Simulation summary

CoNiSi4 (P4/nmm, No. 129), (2+2) SL; r²SCAN; DOS within ~0.4 eV of E_F: 0.177 states/eV per atom
MnP-type PdSi; GGA-PBEsol; DOS within ~0.4 eV of E_F: 0.264 states/eV per atom
Re3Ga (I4/mmm, No. 139); DFT-LDA; DOS within ~0.4 eV of E_F: 0.999 states/eV per atom
tetragonal WSi2; r2SCAN+D3(BJ); DOS within ~0.4 eV of E_F: 0.093 states/eV per atom
NbMoSe4 (P-6m2, No. 187); PBE+D2; DOS within ~0.4 eV of E_F: 0.390 states/eV per atom
MnCdPI (P3m1, No. 156); GGA-PBE; DOS within ~0.4 eV of E_F: 0.460 states/eV per atom; spin polarisation in the vicinity of the Fermi level: -11.09 %; maximum local spin moment: 3.626 μ_B
GaSbAl2N2As2 (P3m1), 1 + 1 superlattice; GGA-PBEsol; DOS within ~0.4 eV of E_F: 0.139 states/eV per atom
ordered TiSe0.5S0.5 (Pmc2_1, No. 26), (1+1) SL; GGA-PBE (remark: doubtful: the average over energy may be far from the value at the Fermi level itself, and can even change the other way); DOS within ~0.4 eV of E_F: 0.598 states/eV per atom
La4BiSbO4 (P4/mmm, No. 123), (1+1) SL; GGA-PBEsol (remark: doubtful); DOS within ~0.4 eV of E_F: 0.176 states/eV per atom
Na6ZnAl2 (C2/m); GGA-PBE; DOS within ~0.4 eV of E_F: 0.459 states/eV per atom
BaSrCuO2Te (P4/mmm), 2 + 2 superlattice; PBE+U (remark: doubtful); DOS within ~0.4 eV of E_F: 0.280 states/eV per atom
TaSnS4 (P2/m, No. 10); PBE+D3(BJ); DOS within ~0.4 eV of E_F: 0.318 states/eV per atom
HfZrCN (P3m1, No. 156); GGA-PBE; DOS within ~0.4 eV of E_F: 0.321 states/eV per atom
HfZrS2TeSe (P3m1, No. 156), (4+4) SL; GGA-PBEsol; DOS within ~0.4 eV of E_F: 0.180 states/eV per atom
NbMoSe2S2 (Cm), 1 + 1 superlattice; r2SCAN+D3(BJ) (remark: doubtful); DOS within ~0.4 eV of E_F: 0.427 states/eV per atom
Ti2PI (P-6m2, No. 187); PW91; DOS within ~0.4 eV of E_F: 0.686 states/eV per atom
Al3Sn (I4/mmm, No. 139); GGA-PBE; DOS within ~0.4 eV of E_F: 0.431 states/eV per atom
PtPdSi2 (Pmc21); optB88-vdW; DOS within ~0.4 eV of E_F: 0.261 states/eV per atom
Pb2CSn (P3m1, No. 156); rSCAN; DOS within ~0.4 eV of E_F: 0.464 states/eV per atom
AgMnO2 (P63/mmc); GGA-PBEsol; DOS within ~0.4 eV of E_F: 0.484 states/eV per atom; spin polarisation in the vicinity of the Fermi level: -52.91 %; maximum local spin moment: 2.058 μ_B
ZrSnSe2S2 (Cm, No. 8), (1+1) SL; DFT-LDA; DOS within ~0.4 eV of E_F: 0.204 states/eV per atom
CdB (P6_3/mmc, No. 194); GGA-PBEsol (remark: doubtful); DOS within ~0.4 eV of E_F: 0.280 states/eV per atom
HfTiN2 (P-6m2); DFT-LDA; DOS within ~0.4 eV of E_F: 0.268 states/eV per atom
ZrTi2VSi4 (Pmmm, No. 47); GGA-PBE; DOS within ~0.4 eV of E_F: 0.614 states/eV per atom
Nb6GaSb (Pm-3), 1 + 1 superlattice; rSCAN (remark: doubtful); DOS within ~0.4 eV of E_F: 1.000 states/eV per atom
PdPtNi2Zn4 (Pmmm, No. 47), (2+2) SL; GGA-PBEsol; DOS within ~0.4 eV of E_F: 0.304 states/eV per atom
PtAg2Au2 (P2/c, No. 13), (2+2) SL; GGA-PBEsol; DOS within ~0.4 eV of E_F: 0.367 states/eV per atom
HfZrCr2C2N2 (P3m1, No. 156), (1+1) SL; r²SCAN (remark: not the ground state); DOS within ~0.4 eV of E_F: 0.483 states/eV per atom; spin polarisation in the vicinity of the Fermi level: 47.42 %; maximum local spin moment: 2.054 μ_B
RuPtNi2Si2Ge2 (Pm), 1 + 1 superlattice; DFT-LDA (remark: doubtful: the average over energy may be far from the value at the Fermi level itself, and can even change the other way); DOS within ~0.4 eV of E_F: 0.355 states/eV per atom
MnPtPdNi (Pmmm); r²SCAN; DOS within ~0.4 eV of E_F: 0.651 states/eV per atom; spin polarisation in the vicinity of the Fermi level: -22.25 %; maximum local spin moment: 3.907 μ_B
AgPt (P4/mmm, No. 123), (1+1) SL; GGA-PBE (remark: doubtful); DOS within ~0.4 eV of E_F: 0.703 states/eV per atom
Ru4Zn2SnGe (P4/mmm, No. 123), (1+1) SL; optB88-vdW; DOS within ~0.4 eV of E_F: 0.983 states/eV per atom